DFT results

r²SCAN run on Σ13 (31-40)[0001] symmetric tilt grain boundary in hcp Ru finished: d_min(Ru-Ru) = 2.40 Å
DD-PBE0 on HSE06 geometries run on m-HfO2, nitrogen substitutional on oxygen adjacent to a vacancy on the oxygen sublattice (N_O–V_O), charge 0, spin 1/2, on the O site with 4 Hf at a mean 2.20 Å and the O site with 3 Hf at a mean 2.08 Å, about C1 symmetry, nucleus: Hf with 5 O at 2.05 to 2.25 Å and 1 N at 2.08 Å, 3.44 Å from the atom with the most spin (remark: hardly checked against measurements for such a metal; the orbital term is left out, and may be large; the isotropic part lacks core polarization) finished: Hf-177 isotropic HFCC = 37.5 MHz, axial part (A∥ − A_iso)/2 of the ¹⁷⁷Hf hyperfine tensor = 7.42 MHz
ωB97X-D3(BJ) run on gaseous ZrCl3(NHMe), name: trichloro(methylamido)zirconium finished: min. Zr-Cl distance (centre to ligand) = 2.333 Å, largest Zr–Cl separation between centre and ligand = 2.346 Å, interatomic distance d(Zr-N) = 1.976 Å, minimum Cl-Zr-Cl angle = 109 degrees, largest Cl–Zr–Cl bond angle = 113 degrees, angle Cl-Zr-N = 107 degrees
r2SCAN+rVV10 run on amorphous AlN, one H2 molecule, at one cell's bottleneck, in a ring of 3 Al and 3 N atoms, centred 1.63 Å from the nearest atom of the undisturbed glass, closest contact H to N 1.67 Å, at the transition state (remark: a learned potential made the glass; for the intact gas, which may also react with the glass) finished: harmonic wavenumber ν̃ of the highest-frequency guest mode in a rigid glass matrix = 3990 cm-1, guest harm. vib. freq. (2nd highest, glass fixed) = 1650 cm-1, 3rd highest guest harmonic frequency in the frozen-host approximation = 1520 cm-1, guest harm. vib. freq. (4th highest, glass fixed) = 1080 cm-1, guest harm. vib. freq. (5th highest, glass fixed) = 620 cm-1